Calculated properties

With WC, we obtain for OsTi₃ in Immm, no. 71 a density of states N(E) averaged over approximately EF ± 0.2 eV of 1.119 states/eV per atom and a mean magnitude of the group velocity on the Fermi surface of 2.652 10⁵ m/s.
Calculations on Gd2Ni2GeSi in P-6m2 with PET-OMat-S (machine-learned potential) yield a lowest ω_opt(Γ) (< 0 if imaginary) of 44.18 cm^-1.
With PET-OMAD-S (machine-learned potential), we obtain for BePbSSe in R3m, no. 160 a Voigt–Reuss–Hill shear modulus of 9.95 GPa, a Young's modulus (Voigt–Reuss–Hill average) of 25.80 GPa, an elastic stiffness coefficient c11 of 98.67 GPa, an elastic stiffness coefficient c12 of 38.41 GPa, an elastic stiffness coefficient c13 of 4.35 GPa and an elastic stiffness coefficient c33 of 9.20 GPa.
Calculations on ScInGa2N4 in P3m1 with LDA yield a calculated direct band gap of 1.123 eV.
With HSE06, we obtain for Co₃Ga₄Ti in P4/mmm, no. 123 an elastic stiffness coefficient c33 of 248.4 GPa, an elastic stiffness coefficient c44 of 125.2 GPa, a Voigt-Reuss-Hill Poisson ratio ν_VRH of 0.255, a speed of sound (longitudinal, polycrystalline) of 6.082 km s⁻¹, a polycrystalline transverse sound velocity of 3.489 km s⁻¹ and a Debye temperature from elastic constants of 497.6 K.
Calculations on CoIr₂Ni in C2/m, no. 12 with LDA yield a magnetization M of 0.5 μB/atom.
Calculations on GaInNa₂Se₄ in I4̄, no. 82 (at 1 GPa) with PBE0-1/3 yield a calculated band-gap energy of 3.9 eV.
Calculations on F₆SrTi in R3̄m, no. 166 with RPA@r2SCAN yield a ΔEf of -3.8 eV/atom.
With HSE06, we obtain for Ag₂O₆PV in C2/m, no. 12 (at 6 GPa) a calculated direct band gap of 3.239 eV.
With HSE12s, we obtain for SrZn2GaSi in I4mm a calculated band-gap energy of 0.0 eV.
Calculations on Al₂NTi₆ in P3̄m1, no. 164 with r2SCAN+D3(BJ)-ATM yield a calculated band-gap energy of 0.0 eV.
Calculations on Al₃As₃InSb in P3m1, no. 156 with GGA-PBEsol yield an elastic stiffness coefficient c13 of 32.17 GPa, an elastic stiffness coefficient c33 of 128.8 GPa, an elastic stiffness coefficient c44 of 24.92 GPa, a Voigt-Reuss-Hill Poisson ratio ν_VRH of 0.284, a Vickers hardness predicted by an empirical model of 4.735 GPa and a speed of sound (longitudinal, polycrystalline) of 4.861 km s⁻¹.
With GGA-PBEsol, we obtain for CdCu₂GeS₂Se₂ in C2, no. 5 (remark: without LO-TO splitting) a highest optical phonon frequency at Γ of 350 cm^-1.
With r2SCAN+rVV10, we obtain for Ir2Te in P63/mmc a volume per atom of 18 A^3/atom.
Calculations on Ta3Ru in Fm-3m (on the lattice of Ta3Nb) with GGA-PBEsol yield a density of states N(E) averaged over approximately EF ± 0.2 eV of 0.673 states/eV per atom, a mean magnitude of the group velocity on the Fermi surface of 4.693 10⁵ m/s, an orientationally averaged unscreened plasma frequency of 5.446 eV and a direction-averaged ρλ of 10.53 10⁻¹⁶ Ω m².
Calculations on F₆PbPt in R3̄, no. 148 with N12 (remark: doubtful: it includes the strain energy of another functional's geometry) yield a ΔEf of -1.8 eV/atom.